Computed values

Task: estimate the DFT-LDA result for NaLiTa<sub>2</sub>Se<sub>6</sub> (space group R32, #155) (remark: doubtful: it includes the strain energy of another functional's geometry).
Answer: ΔH<sub>f</sub> -0.71 eV atom⁻¹

Q: What does DFT-LDA give for Cd2SeTe (space group C2/m) (remark: doubtful: it includes the strain energy of another functional's geometry)?
A: The ΔH<sub>f</sub> is -0.23 eV atom⁻¹.

Task: estimate the GGA-PBE result for Sn<sub>3</sub>Ge<sub>2</sub>Si (space group P3m1, #156).
Answer: ΔH<sub>f</sub> 0.11 eV atom⁻¹

Q: What does r²SCAN give for Y<sub>6</sub>ScAlN<sub>8</sub> (space group C2/m, #12) (remark: doubtful: it includes the strain energy of another functional's geometry)?
A: The ΔH<sub>f</sub> is -1.84 eV atom⁻¹.

Q: What does GGA-PBE give for GePbC (space group P3m1, #156) (remark: doubtful: it includes the strain energy of another functional's geometry)?
A: The ΔH<sub>f</sub> is 0.86 eV atom⁻¹.

Task: estimate the r²SCAN result for Pb<sub>2</sub>TiSnO<sub>6</sub> (space group P4mm, #99) (remark: doubtful: it includes the strain energy of another functional's geometry).
Answer: ΔH<sub>f</sub> -2.08 eV atom⁻¹

Task: estimate the GGA-PBEsol result for HfVS<sub>4</sub> (space group Pc, #7).
Answer: ΔH<sub>f</sub> -1.07 eV atom⁻¹

Q: What does GGA-PBEsol give for Cd<sub>4</sub>SSe<sub>3</sub> (space group Cm, #8)?
A: The ΔH<sub>f</sub> is -0.57 eV atom⁻¹.

Q: What does MACE-MPA-0 (machine-learned potential) give for zinc metagermanate (space group Cm, #8)?
A: The ΔH<sub>f</sub> is -1.58 eV atom⁻¹.

Task: estimate the RPBE result for B<sub>2</sub>NP (space group P3m1, #156).
Answer: ΔH<sub>f</sub> -0.15 eV atom⁻¹

Task: estimate the rSCAN result for Re<sub>2</sub>Se<sub>3</sub>Te (space group P3m1, #156) (remark: doubtful: it includes the strain energy of another functional's geometry).
Answer: ΔH<sub>f</sub> -0.03 eV atom⁻¹

Q: What does PET-OMat-S (machine-learned potential) give for PbSnTe<sub>2</sub> (space group R-3m, #166)?
A: The ΔH<sub>f</sub> is -0.35 eV atom⁻¹.